Ti3Ta5C4 (No. 156), -1% biaxial strain in the (0001) plane by DFT (r2SCAN) => DOS near E_F (about ±0.4 eV) 0.585 states/eV per atom, strain energy E_s 4.206 meV per atom, average in-plane stress (tensile positive) -5.153 GPa
Si2GeO6 (C2), -2% biaxial strain in the (001) plane by vdW-DF2 => strain energy E_s 3.224 meV per atom, average in-plane stress (tensile positive) -2.028 GPa